Relaxed structures from a DFT study of these cases:
- V on Si's site with added H near the interface of nitrided SiO2 on the polar faces of 4H-SiC
- V on Si's site near the interface of nitrided SiO2 on the polar faces of 4H-SiC

They can include metastable forms and reference structures, such as a clean host or a free molecule. Learned potentials proposed many of the starting structures, and made any amorphous part.

A periodic cell (C83H4N13O62Si121V, charge -1, net moment 3 μB), relaxed in r2SCAN:
284
Lattice="11.0972 0 0 -0.4268 11.089 0 -0.4669 -0.38 26.8402" pbc="T T T"
C 7.985 0.709 0.543
C 2.023 2.066 0.718
C 3.283 7.296 0.698
C 0.206 7.957 0.688
C 10.126 2.947 0.796
C 6.337 6.526 0.755
N 5.001 1.385 0.919
C 1.212 5.065 0.862
N 8.374 8.795 0.886
N 5.402 9.574 0.866
N 2.447 10.258 0.943
N 10.542 10.979 0.898
N 7.09 3.617 0.961
N 4.189 4.291 0.97
N 9.247 5.834 0.998
Si 9.728 1.143 1.314
Si 6.677 1.911 1.349
Si 5.024 7.862 1.288
Si 1.991 8.56 1.34
Si 10.045 9.298 1.303
Si 7.102 10.014 1.259
Si 1.574 0.331 1.37
Si 3.755 2.595 1.368
Si 0.76 3.34 1.431
Si 8.771 4.146 1.428
Si 5.838 4.786 1.435
Si 2.941 5.522 1.429
Si 8.046 7.086 1.405
Si 4.136 10.766 1.368
Si -0.161 6.259 1.465
C 9.683 1.143 3.214
C 6.709 1.864 3.232
C 4.991 7.781 3.199
C 1.988 8.507 3.234
C 10.126 9.249 3.213
C 7.127 10.037 3.182
C 1.576 0.387 3.253
C 3.71 2.597 3.259
C 0.741 3.341 3.293
C 8.826 4.098 3.289
C 5.853 4.839 3.295
C 2.88 5.572 3.29
C -0.122 6.297 3.309
C 7.977 7.067 3.274
C 4.139 10.742 3.252
Si 8.834 10.496 3.85
Si 6.276 0.15 3.879
Si 3.281 0.875 3.904
Si 0.3 1.61 3.897
Si 8.403 2.364 3.886
Si 5.428 3.099 3.893
Si 2.451 3.838 3.914
Si 10.54 4.573 3.918
Si 7.553 5.338 3.921
Si 4.58 6.071 3.909
Si 1.587 6.793 3.91
Si 9.687 7.546 3.905
Si 6.697 8.306 3.865
Si 3.709 9.014 3.871
Si 0.721 9.753 3.89
C 8.834 10.489 5.749
C 6.279 0.147 5.773
C 3.285 0.879 5.798
C 0.3 1.614 5.789
C 8.406 2.365 5.771
C 5.439 3.105 5.77
C 2.445 3.843 5.788
C 10.537 4.585 5.785
C 7.553 5.336 5.797
C 4.576 6.071 5.794
C 1.583 6.793 5.792
C 9.684 7.543 5.782
C 6.692 8.292 5.77
C 3.71 9.01 5.771
C 0.728 9.754 5.792
Si 9.679 1.125 6.389
Si 6.705 1.87 6.416
Si 3.74 2.613 6.394
Si 0.723 3.357 6.394
Si 8.827 4.095 6.406
Si 5.85 4.833 6.423
Si 2.872 5.568 6.423
Si -0.133 6.314 6.413
Si 7.976 7.059 6.421
Si 4.991 7.792 6.427
Si 2.005 8.513 6.422
Si 10.112 9.26 6.407
Si 7.129 10.008 6.413
Si 4.148 10.736 6.412
Si 1.581 0.388 6.46
C 9.666 1.126 8.249
C 3.768 2.624 8.245
C 0.71 3.377 8.249
C 6.698 1.872 8.302
C 8.821 4.099 8.275
C 5.849 4.833 8.308
C 2.875 5.562 8.3
C -0.14 6.325 8.286
C 7.976 7.052 8.309
C 4.99 7.784 8.318
C 2.003 8.496 8.299
C 10.108 9.248 8.279
C 7.132 10.001 8.305
C 4.159 10.732 8.291
C 1.583 0.394 8.377
Si 2.06 2.204 8.839
Si 10.893 -0.125 8.931
Si 7.976 0.643 8.943
Si 4.987 1.371 8.938
Si 10.091 2.848 8.864
Si 7.126 3.6 8.938
Si 1.152 5.113 8.901
Si 9.263 5.815 8.935
Si 4.151 4.332 8.96
Si 6.272 6.554 8.952
Si 3.285 7.276 8.974
Si 0.29 8.041 8.955
Si 8.411 8.772 8.956
Si 5.429 9.503 8.962
Si 2.486 10.181 8.965
C 2.115 2.372 10.623
C 10.082 2.849 10.714
V 1.592 0.455 10.776
C 7.95 0.653 10.839
C 4.974 1.37 10.836
C 7.133 3.603 10.833
C 1.143 5.151 10.766
C 9.264 5.808 10.838
C 6.276 6.548 10.847
C 8.405 8.75 10.849
C 2.58 10.069 10.8
C 10.327 10.934 10.759
C 4.182 4.344 10.87
C 3.285 7.236 10.88
C 0.277 8.037 10.863
C 5.449 9.483 10.862
Si 0.726 3.378 11.158
Si 9.683 1.147 11.433
Si 6.675 1.879 11.443
Si 8.861 4.069 11.435
Si 7.979 7.046 11.447
Si 3.7 2.623 11.461
Si 5.872 4.837 11.483
Si 2.85 5.528 11.491
Si -0.131 6.308 11.487
Si 4.984 7.755 11.496
Si 1.996 8.491 11.492
Si 10.109 9.294 11.478
Si 7.137 9.999 11.46
Si 4.146 10.712 11.468
H 1.499 0.231 12.728
C 0.732 3.311 12.891
C 9.72 1.178 13.345
C 6.675 1.89 13.321
C 7.993 7.058 13.32
C 3.677 2.611 13.396
C 8.895 4.057 13.361
C 5.901 4.837 13.403
C 2.821 5.501 13.439
C -0.136 6.26 13.45
C 4.965 7.728 13.428
C 1.959 8.489 13.404
C 10.118 9.316 13.417
C 7.117 10.015 13.358
C 4.13 10.716 13.382
C 1.569 0.42 13.823
Si 8.402 2.364 13.927
Si 2.204 3.74 13.903
Si -0.38 4.394 13.898
Si 7.655 5.331 13.933
Si 6.258 0.163 13.957
Si 0.324 1.867 13.967
Si 5.418 3.134 13.996
Si 9.671 7.585 13.973
Si 6.696 8.27 13.981
Si 3.676 8.983 13.951
Si 8.813 10.559 13.956
Si 3.356 0.898 14.077
Si 4.548 5.968 14.059
Si 1.561 6.726 14.09
Si 0.703 9.704 14.172
C 0.707 3.346 15.218
H 6.709 8.262 15.465
O 8.4 2.203 15.576
O 7.936 5.437 15.558
O 3.482 8.919 15.585
O 8.585 10.745 15.604
N 6.332 0.414 15.711
O 3.687 0.986 15.698
O 4.553 5.69 15.71
N 9.507 7.75 15.698
N 5.404 3.118 15.767
N 1.624 6.754 15.888
N 0.737 9.371 15.908
Si 7.953 0.761 16.201
Si 5.112 1.483 16.323
H 0.683 3.34 16.306
Si 2.144 8.384 16.328
Si 8.978 6.295 16.446
Si 5.011 4.502 16.736
O 10.339 5.412 16.741
Si -0.629 8.725 16.753
Si 0.602 6.214 17.199
O 6.107 5.171 17.744
O 7.948 0.876 17.786
O 3.907 3.929 17.832
O 8.222 6.754 17.774
O 0.017 7.631 17.782
O 4.974 1.545 17.947
O 2.619 8.341 17.856
O 9.736 9.64 17.876
Si 6.869 6.347 18.538
O 1.159 5.615 18.631
O 5.958 7.68 18.7
O 0.288 0.622 18.82
Si 4.009 2.592 18.754
O 2.539 1.949 18.945
Si 10.005 10.456 19.236
Si 7.629 0.395 19.282
O 6.041 10.343 19.334
Si 2.48 8.818 19.374
O 2.071 10.382 19.357
Si 1.736 0.709 19.549
O 9.012 -0.217 19.82
Si 5.544 8.841 19.751
O 7.423 5.817 19.958
Si 0.68 6.356 20.033
O 3.957 8.779 20.024
O 7.397 1.74 20.147
O 10.137 6.211 20.134
O 1.442 7.811 20.123
O 4.6 2.831 20.234
O -0.381 9.797 20.578
Si 8.796 5.524 20.762
O 8.916 3.894 20.875
O 6.245 8.448 21.149
O 1.437 0.848 21.153
Si 7.905 2.712 21.349
O 1.182 5.628 21.401
Si 5.113 2.625 21.747
Si 0.214 10.676 21.829
O 6.536 3.389 21.914
O 5.424 1.079 22.151
O 8.569 6.141 22.23
O 7.605 10.423 22.172
O 8.639 1.84 22.505
Si 6.609 9.207 22.511
O 10.534 0.071 22.769
O 3.974 3.125 22.764
O 1.261 9.909 22.803
Si 8.975 0.335 23.007
Si 1.282 5.78 23.002
O 5.306 9.814 23.243
O 2.333 6.926 23.442
Si 5.278 0.243 23.53
Si 7.723 6.611 23.502
O 7.329 8.164 23.468
O 1.822 4.378 23.571
O 6.39 5.705 23.665
O -0.11 6.133 23.733
O 3.718 0.229 23.874
Si 3.178 3.666 24.051
Si 2.034 10.363 24.162
O 8.631 0.016 24.574
O 4.58 7.322 24.674
O 6.147 0.87 24.767
O 4.196 4.685 24.787
Si 5.29 5.869 24.828
O 8.628 6.534 24.818
Si 2.984 7.526 24.787
O 2.57 9.062 24.93
O 1.501 0.136 25.125
O 2.647 2.532 25.074
Si 10.121 6.055 25.1
O -0.055 2.163 25.206
O 8.269 2.372 25.342
Si 7.604 0.868 25.515
O 9.981 4.47 25.454
Si 1.419 1.655 25.688
Si 9.733 2.914 25.822
O 2.527 6.707 26.118
O -0.29 7.155 26.114
O 6.126 5.885 26.202
H 0.792 4.687 26.612

A periodic cell (C83H4N13O62Si121V), relaxed in r2SCAN:
284
Lattice="11.0972 0 0 -0.4268 11.089 0 -0.4669 -0.38 26.8402" pbc="T T T"
C 7.983 0.707 0.544
C 2.021 2.063 0.718
C 3.281 7.293 0.696
C 0.204 7.955 0.686
C 10.125 2.945 0.796
C 6.336 6.522 0.754
N 4.999 1.382 0.922
C 1.211 5.062 0.862
N 8.372 8.793 0.887
N 5.4 9.572 0.867
N 2.445 10.255 0.945
N 10.54 10.977 0.9
N 7.088 3.614 0.965
N 4.188 4.288 0.972
N 9.245 5.831 1.001
Si 9.726 1.141 1.31
Si 6.676 1.908 1.346
Si 5.023 7.859 1.28
Si 1.988 8.557 1.334
Si 10.043 9.295 1.297
Si 7.1 10.013 1.253
Si 1.572 0.329 1.364
Si 3.752 2.592 1.363
Si 0.758 3.336 1.427
Si 8.77 4.143 1.425
Si 5.837 4.783 1.432
Si 2.94 5.519 1.425
Si 8.044 7.082 1.401
Si 4.134 10.764 1.363
Si -0.163 6.255 1.46
C 9.681 1.14 3.216
C 6.706 1.862 3.235
C 4.989 7.778 3.197
C 1.987 8.503 3.233
C 10.124 9.245 3.213
C 7.125 10.034 3.182
C 1.574 0.383 3.254
C 3.708 2.595 3.261
C 0.74 3.338 3.294
C 8.824 4.095 3.291
C 5.851 4.835 3.298
C 2.878 5.569 3.291
C -0.124 6.293 3.309
C 7.974 7.063 3.275
C 4.137 10.74 3.253
Si 8.832 10.492 3.844
Si 6.275 0.147 3.874
Si 3.279 0.873 3.898
Si 0.299 1.607 3.891
Si 8.401 2.362 3.882
Si 5.425 3.096 3.892
Si 2.449 3.836 3.909
Si 10.538 4.569 3.913
Si 7.551 5.335 3.917
Si 4.578 6.069 3.904
Si 1.585 6.788 3.902
Si 9.685 7.541 3.899
Si 6.695 8.304 3.859
Si 3.708 9.01 3.863
Si 0.719 9.748 3.882
C 8.832 10.486 5.749
C 6.277 0.145 5.774
C 3.281 0.876 5.801
C 0.3 1.61 5.791
C 8.404 2.362 5.772
C 5.433 3.101 5.778
C 2.443 3.84 5.79
C 10.537 4.579 5.789
C 7.551 5.332 5.798
C 4.575 6.069 5.794
C 1.581 6.789 5.789
C 9.682 7.537 5.781
C 6.691 8.289 5.77
C 3.709 9.007 5.769
C 0.726 9.746 5.79
Si 1.575 0.375 6.439
Si 9.675 1.121 6.382
Si 6.703 1.867 6.412
Si 3.733 2.61 6.393
Si 0.723 3.353 6.388
Si 8.825 4.092 6.402
Si 5.848 4.831 6.419
Si 2.871 5.567 6.416
Si -0.135 6.309 6.406
Si 7.974 7.056 6.416
Si 4.991 7.789 6.42
Si 2.006 8.506 6.41
Si 10.108 9.254 6.4
Si 7.127 10.004 6.406
Si 4.147 10.733 6.402
C 9.66 1.128 8.248
C 6.695 1.872 8.304
C 3.751 2.619 8.264
C 0.714 3.368 8.257
C 8.821 4.098 8.276
C 5.847 4.831 8.309
C 2.874 5.562 8.3
C -0.139 6.319 8.285
C 7.975 7.049 8.31
C 4.99 7.783 8.316
C 2.005 8.492 8.294
C 10.105 9.243 8.276
C 7.13 10.001 8.303
C 4.162 10.733 8.292
C 1.559 0.365 8.379
Si 2.047 2.183 8.831
Si 10.881 -0.125 8.918
Si 7.974 0.641 8.94
Si 4.99 1.37 8.94
Si 10.084 2.845 8.862
Si 7.126 3.6 8.937
Si 1.154 5.113 8.897
Si 9.262 5.814 8.934
Si 6.272 6.553 8.95
Si 0.288 8.033 8.947
Si 8.41 8.771 8.948
Si 2.5 10.178 8.932
Si 4.151 4.338 8.955
Si 3.287 7.276 8.966
Si 5.432 9.498 8.957
C 10.842 -0.132 10.745
V 1.708 0.452 10.695
C 2.083 2.297 10.676
C 10.078 2.845 10.715
C 7.97 0.65 10.839
C 4.979 1.367 10.838
C 7.132 3.604 10.834
C 1.148 5.137 10.765
C 9.265 5.809 10.838
C 6.277 6.552 10.847
C 8.416 8.77 10.845
C 2.556 10.082 10.806
C 4.167 4.341 10.868
C 3.283 7.25 10.878
C 0.277 8.034 10.862
C 5.443 9.486 10.86
Si 0.699 3.379 11.176
Si 9.711 1.14 11.439
Si 6.691 1.879 11.449
Si 8.858 4.072 11.44
Si 7.986 7.054 11.448
Si 3.723 2.622 11.485
Si 5.871 4.836 11.487
Si 2.845 5.535 11.501
Si -0.132 6.302 11.493
Si 4.987 7.757 11.503
Si 1.985 8.473 11.512
Si 10.118 9.302 11.484
Si 7.138 10.005 11.465
Si 4.159 10.716 11.482
H 1.42 0.357 12.704
C 0.736 3.315 12.904
C 9.733 1.18 13.347
C 6.68 1.891 13.322
C 7.997 7.064 13.318
C 3.681 2.614 13.398
C 8.898 4.059 13.363
C 5.903 4.839 13.402
C 2.823 5.506 13.441
C 4.967 7.73 13.43
C 1.96 8.489 13.407
C 10.124 9.321 13.413
C 7.119 10.018 13.358
C 4.129 10.716 13.381
C -0.133 6.264 13.451
C 1.571 0.428 13.809
Si 8.408 2.365 13.932
Si 2.207 3.748 13.914
Si -0.38 4.402 13.91
Si 7.659 5.336 13.937
Si 6.263 0.166 13.964
Si 0.327 1.875 13.991
Si 5.428 3.137 14.006
Si 9.674 7.589 13.977
Si 6.7 8.272 13.986
Si 3.679 8.982 13.958
Si 8.816 10.562 13.962
Si 3.356 0.9 14.078
Si 4.552 5.97 14.066
Si 1.562 6.728 14.105
Si 0.707 9.713 14.173
C 0.711 3.356 15.229
H 6.711 8.266 15.468
O 8.405 2.2 15.575
O 7.939 5.447 15.556
O 3.482 8.925 15.585
O 8.584 10.746 15.603
N 6.33 0.416 15.711
O 3.686 0.987 15.693
O 4.552 5.688 15.71
N 9.506 7.762 15.696
N 5.404 3.119 15.768
N 1.626 6.76 15.89
N 0.74 9.379 15.902
Si 7.952 0.761 16.21
Si 5.109 1.484 16.33
H 0.688 3.352 16.317
Si 2.144 8.391 16.338
Si 8.977 6.307 16.451
Si 5.013 4.505 16.746
O 10.34 5.424 16.732
Si -0.629 8.739 16.755
Si 0.602 6.222 17.206
O 6.115 5.177 17.739
O 7.942 0.877 17.79
O 3.909 3.929 17.833
O 8.219 6.769 17.773
O 0.019 7.643 17.775
O 4.97 1.546 17.948
O 2.621 8.345 17.86
O 9.738 9.655 17.872
Si 6.869 6.354 18.545
O 1.158 5.621 18.632
O 5.952 7.682 18.703
O 0.288 0.63 18.824
Si 4.008 2.595 18.763
O 2.538 1.953 18.945
Si 10.007 10.464 19.241
Si 7.626 0.396 19.292
O 6.038 10.345 19.335
Si 2.479 8.823 19.383
O 2.069 10.386 19.352
Si 1.735 0.713 19.555
O 9.01 -0.217 19.82
Si 5.543 8.843 19.758
O 7.428 5.817 19.956
Si 0.681 6.356 20.042
O 3.955 8.783 20.03
O 10.139 6.211 20.133
O 1.44 7.812 20.123
O 7.397 1.744 20.15
O 4.603 2.834 20.237
O -0.379 9.8 20.577
Si 8.799 5.524 20.767
O 8.918 3.896 20.881
O 1.441 0.847 21.158
O 6.248 8.448 21.151
Si 7.907 2.715 21.355
O 1.186 5.625 21.404
Si 5.115 2.627 21.753
Si 0.216 10.675 21.833
O 6.536 3.391 21.919
O 5.423 1.08 22.153
O 8.569 6.148 22.231
O 7.605 10.424 22.174
O 8.639 1.84 22.51
Si 6.609 9.208 22.514
O 10.534 0.071 22.771
O 3.973 3.126 22.766
O 1.26 9.905 22.805
Si 8.976 0.335 23.008
Si 1.285 5.778 23.006
O 5.304 9.813 23.242
O 2.34 6.922 23.443
Si 5.275 0.241 23.53
Si 7.721 6.613 23.503
O 7.327 8.167 23.475
O 1.82 4.375 23.578
O 6.389 5.707 23.665
O -0.108 6.135 23.732
O 3.716 0.227 23.877
Si 3.178 3.665 24.054
Si 2.033 10.359 24.163
O 8.633 0.017 24.577
O 4.582 7.321 24.692
O 6.143 0.868 24.77
O 4.195 4.683 24.793
Si 5.291 5.866 24.83
O 8.626 6.531 24.82
Si 2.985 7.524 24.789
O 2.568 9.059 24.936
O 1.5 0.131 25.129
O 2.648 2.53 25.08
Si 10.12 6.054 25.096
O -0.057 2.16 25.207
O 8.265 2.373 25.346
Si 7.601 0.869 25.51
O 9.982 4.471 25.459
Si 1.418 1.653 25.684
Si 9.731 2.914 25.818
O 2.52 6.703 26.119
O -0.292 7.152 26.116
O 6.13 5.873 26.204
H 0.79 4.683 26.612

A periodic cell (C83H4N13O62Si121V, charge +2), relaxed in r2SCAN:
284
Lattice="11.0972 0 0 -0.4268 11.089 0 -0.4669 -0.38 26.8402" pbc="T T T"
C 7.975 0.713 0.541
C 2.013 2.07 0.716
C 3.275 7.299 0.69
C 0.198 7.961 0.682
C 10.118 2.951 0.793
C 6.332 6.528 0.753
N 4.993 1.389 0.923
C 1.204 5.07 0.863
N 8.363 8.799 0.887
N 5.394 9.58 0.866
N 2.438 10.262 0.944
N 10.532 10.983 0.898
N 7.082 3.62 0.971
N 4.18 4.296 0.975
N 9.239 5.837 1.009
Si 7.092 10.022 1.242
Si 1.564 0.337 1.35
Si 9.716 1.148 1.296
Si 6.67 1.913 1.337
Si 5.016 7.865 1.267
Si 1.983 8.563 1.321
Si 10.035 9.301 1.282
Si 4.127 10.77 1.349
Si 3.744 2.6 1.35
Si 0.752 3.343 1.415
Si 8.765 4.148 1.418
Si 5.83 4.79 1.426
Si 2.933 5.528 1.419
Si 8.038 7.089 1.396
Si -0.169 6.263 1.456
C 1.565 0.39 3.249
C 9.67 1.146 3.21
C 6.696 1.869 3.239
C 4.981 7.786 3.196
C 1.981 8.51 3.228
C 10.113 9.252 3.207
C 7.115 10.041 3.183
C 4.13 10.746 3.248
C 3.701 2.604 3.257
C 0.733 3.348 3.29
C 8.818 4.101 3.294
C 5.843 4.842 3.3
C 2.87 5.577 3.294
C -0.131 6.302 3.316
C 7.967 7.071 3.278
Si 6.686 8.31 3.848
Si 8.823 10.499 3.83
Si 6.264 0.152 3.865
Si 3.276 0.882 3.875
Si 0.286 1.618 3.866
Si 8.393 2.367 3.873
Si 5.415 3.103 3.884
Si 2.441 3.843 3.898
Si 10.533 4.575 3.906
Si 7.543 5.343 3.909
Si 4.572 6.077 3.894
Si 1.579 6.8 3.896
Si 9.677 7.551 3.892
Si 3.698 9.018 3.851
Si 0.709 9.75 3.857
C 6.262 0.151 5.783
C 3.278 0.887 5.784
C 0.284 1.623 5.77
C 8.396 2.366 5.777
C 5.422 3.109 5.785
C 2.435 3.85 5.794
C 10.532 4.586 5.795
C 7.543 5.339 5.8
C 4.568 6.078 5.793
C 1.575 6.805 5.801
C 9.673 7.549 5.789
C 6.68 8.295 5.77
C 3.698 9.018 5.774
C 0.713 9.748 5.77
C 8.82 10.492 5.75
Si 1.567 0.385 6.361
Si 9.67 1.125 6.364
Si 6.693 1.874 6.4
Si 3.719 2.617 6.384
Si 0.718 3.356 6.375
Si 8.816 4.1 6.388
Si 5.839 4.839 6.408
Si 2.866 5.579 6.402
Si -0.143 6.319 6.394
Si 7.963 7.063 6.405
Si 4.982 7.797 6.408
Si 1.996 8.528 6.404
Si 10.1 9.268 6.385
Si 7.113 10.009 6.393
Si 4.128 10.742 6.394
C 1.566 0.387 8.272
C 9.667 1.123 8.259
C 6.692 1.876 8.305
C 3.729 2.621 8.281
C 0.714 3.363 8.273
C 8.811 4.105 8.273
C 5.835 4.836 8.312
C 2.867 5.579 8.297
C -0.148 6.326 8.284
C 7.967 7.058 8.313
C 4.979 7.792 8.316
C 1.991 8.528 8.332
C 10.102 9.267 8.298
C 7.111 10.006 8.305
C 4.126 10.743 8.32
Si 2.02 2.124 8.805
Si 10.071 2.856 8.841
Si -0.154 -0.095 8.862
Si 7.966 0.64 8.92
Si 4.99 1.382 8.931
Si 7.117 3.607 8.926
Si 4.135 4.345 8.94
Si 1.151 5.12 8.872
Si 9.252 5.819 8.922
Si 6.26 6.56 8.941
Si 0.276 8.032 8.941
Si 8.395 8.782 8.934
Si 5.408 9.505 8.947
Si 2.418 10.253 8.913
Si 3.28 7.294 8.955
C 2.06 2.143 10.681
C 10.07 2.851 10.701
C 1.156 5.127 10.745
C -0.169 -0.1 10.784
C 7.976 0.639 10.831
C 4.994 1.377 10.842
C 7.128 3.607 10.831
C 9.261 5.81 10.835
C 6.264 6.556 10.848
C 8.407 8.788 10.844
C 4.137 4.336 10.865
C 3.269 7.285 10.877
C 0.269 8.019 10.864
C 5.4 9.495 10.864
C 2.405 10.248 10.893
Si 0.695 3.38 11.122
V 1.523 0.493 11.367
Si 9.674 1.176 11.429
Si 8.847 4.079 11.433
Si 7.979 7.049 11.449
Si 6.703 1.889 11.454
Si 3.741 2.611 11.49
Si 5.863 4.833 11.488
Si 2.837 5.547 11.501
Si -0.138 6.277 11.495
Si 4.979 7.758 11.513
Si 1.959 8.473 11.52
Si 10.11 9.252 11.498
Si 7.115 10.006 11.472
Si 4.162 10.753 11.5
C 0.767 3.296 12.849
H 1.755 10.871 12.853
C 9.742 1.15 13.324
C 6.698 1.879 13.325
C 7.997 7.05 13.315
C 3.702 2.595 13.403
C 8.909 4.038 13.353
C 5.909 4.829 13.4
C 2.827 5.489 13.438
C 4.967 7.719 13.437
C 1.964 8.471 13.407
C 10.121 9.297 13.412
C 7.118 10.004 13.36
C 4.146 10.712 13.4
C -0.123 6.231 13.453
C 1.657 0.345 13.678
Si 0.347 1.827 13.875
Si 8.419 2.353 13.941
Si 2.232 3.724 13.894
Si -0.374 4.363 13.889
Si 7.666 5.321 13.939
Si 6.284 0.16 13.987
Si 5.455 3.133 14.026
Si 9.669 7.554 13.99
Si 6.701 8.255 13.998
Si 3.689 8.967 13.977
Si 8.81 10.536 13.967
Si 3.423 0.907 14.142
Si 4.558 5.955 14.078
Si 1.57 6.701 14.121
Si 0.694 9.639 14.2
C 0.756 3.249 15.175
O 7.96 5.419 15.548
H 6.716 8.255 15.478
O 8.445 2.181 15.572
O 3.47 8.933 15.592
O 8.601 10.735 15.597
N 6.354 0.418 15.722
O 3.709 0.993 15.741
O 4.549 5.672 15.709
N 9.506 7.739 15.695
N 5.43 3.118 15.776
N 1.64 6.752 15.89
N 0.729 9.365 15.909
Si 7.98 0.752 16.234
H 0.727 3.202 16.263
Si 5.15 1.493 16.373
Si 2.148 8.38 16.364
Si 9.001 6.269 16.456
O 10.382 5.39 16.68
Si 5.025 4.505 16.767
Si 10.451 8.718 16.776
Si 0.619 6.199 17.22
O 6.13 5.185 17.734
O 7.963 0.877 17.803
O 3.916 3.918 17.829
O 8.259 6.722 17.78
O 0.018 7.617 17.766
O 2.62 8.335 17.873
O 9.726 9.637 17.879
O 5.012 1.562 17.978
O 1.167 5.603 18.637
Si 6.895 6.349 18.561
O 6.002 7.693 18.686
O 0.325 0.591 18.797
Si 4.022 2.598 18.792
O 2.563 1.931 18.942
Si 7.644 0.4 19.318
O 6.059 10.346 19.334
Si 10.024 10.453 19.251
Si 2.502 8.807 19.409
O 2.107 10.372 19.372
Si 1.757 0.694 19.562
O 9.036 -0.205 19.827
Si 5.576 8.838 19.759
O 7.441 5.808 19.966
O 3.988 8.75 20.021
O 10.153 6.202 20.135
Si 0.694 6.337 20.063
O 1.454 7.793 20.123
O 7.411 1.752 20.158
O 4.612 2.864 20.254
O -0.361 9.783 20.576
Si 8.813 5.522 20.787
O 8.933 3.897 20.897
O 6.282 8.441 21.147
O 1.437 0.839 21.155
Si 7.92 2.718 21.374
O 1.201 5.606 21.416
Si 5.124 2.639 21.773
Si 0.222 10.663 21.839
O 6.55 3.394 21.936
O 5.419 1.085 22.148
O 8.578 6.163 22.239
O 7.6 10.436 22.173
O 8.656 1.841 22.521
Si 6.615 9.211 22.515
O 10.537 0.053 22.771
O 3.98 3.137 22.78
O 1.271 9.897 22.806
Si 8.983 0.332 23.013
Si 1.295 5.774 23.019
O 5.295 9.81 23.221
O 2.351 6.922 23.443
Si 5.271 0.237 23.521
Si 7.724 6.626 23.509
O 7.332 8.18 23.485
O 1.823 4.377 23.605
O 6.391 5.718 23.667
O -0.102 6.14 23.734
O 3.715 0.227 23.879
Si 3.186 3.669 24.071
Si 2.035 10.357 24.168
O 8.639 0.016 24.583
O 4.586 7.327 24.718
O 6.141 0.859 24.763
O 4.203 4.686 24.812
Si 5.296 5.871 24.834
O 8.627 6.54 24.828
Si 2.987 7.527 24.792
O 2.566 9.06 24.949
O 1.498 0.131 25.131
O 2.657 2.53 25.094
Si 10.121 6.06 25.091
O -0.06 2.164 25.205
O 8.258 2.377 25.347
Si 7.598 0.871 25.499
O 9.98 4.478 25.465
Si 1.416 1.655 25.675
Si 9.726 2.919 25.808
O 2.511 6.701 26.12
O -0.291 7.154 26.119
O 6.141 5.873 26.21
H 0.783 4.697 26.613
